First-principles data

Sr2CdCl6 (No. 162), under an applied pressure of 1.5 GPa by HSE06+D3 (remark: without LO-TO splitting) => top zone-centre optical mode 216 cm⁻¹